Calculated properties

| compound | symmetry | case | method | workfunction [eV] |
|---|---|---|---|---|
| CaPtBi | F-43m | (110) surface | r2SCAN+rVV10 | 3.6 |
| (101) TaW surface | P4/nmm | - | PBE | 4.3 |
| Ti2RuPd | Fm-3m | (110) surface | r2SCAN+rVV10 | 4.3 |
| (111) ThOs2 surface | Fd-3m | - | PBE | 2.9 |
| (010) Zr2Ga2SiTe surface | Cmcm | - | r2SCAN+rVV10 | 4.8 |
| (010) La9InN6 surface | Cmmm | - | PBE | 2.1 |
| (001) Ba2CuSi surface | Pmmn | - | r2SCAN | 2.2 |
| (010) BaSrCaPt3 surface | Cmcm | - | r2SCAN+rVV10 | 1.9 |
| YWTc2 | Fm-3m | (110) surface | r2SCAN+rVV10 | 3.9 |
| (001) Lu2Os surface | I4/mmm | - | PBE | 3.3 |
| (110) YScNi2 surface | Fm-3m | non-spin-polarized | PBE | 3.2 |
| (001) Sr2Ti2As2H3 surface | I4/mmm | - | r2SCAN+rVV10 | 4.7 |
| (001) YRuGe surface | P4/nmm | - | r2SCAN | 2.5 |
| YRu | Pm-3m | (211) surface | PBE | 3.4 |
| (001) Ba3Ta2O7 surface | I4/mmm | - | r2SCAN | 2.5 |
| (001) Ba3Au2Al2 surface | Immm | - | r2SCAN | 2.1 |
| (10-12) ScTaN2 surface | P63/mmc | - | r2SCAN | 4.0 |
| (10-12) PrCuSi surface | P63/mmc | - | r2SCAN | 3.5 |
| (101) YPd2Si2 surface | I4/mmm | - | r2SCAN | 3.4 |
| (001) Ba2Sr2Mo3O10 surface | I4/mmm | - | r2SCAN+rVV10 | 1.8 |
| (310) Yb2Pd2Cd surface | P4/mbm | - | r2SCAN | 3.5 |
| (001) BaRh2P2 surface | I4/mmm | - | r2SCAN | 1.6 |
| NbMoAs2S4 | P2/m | (001) surface | r2SCAN | 6.2 |
| (001) RhPt4SnP surface | P4/mmm | - | r2SCAN | 5.6 |